DFT results

tetragonal ordered Zr2In0.5Ga0.5 (I422)
functional: HISS
electronic density of states near the Fermi level (within about 0.2 eV): 0.800 states/eV per atom

tetragonal C2 N1 V1 Zr2 (I4/mmm), cell parameters taken from Zr2TaC2N
functional: DFT-LDA
electronic density of states near the Fermi level (within about 0.2 eV): 0.629 states/eV per atom
spin polarization ratio near the Fermi energy: 13.41 %
maximum atom-resolved spin moment: 0.173 Bohr magnetons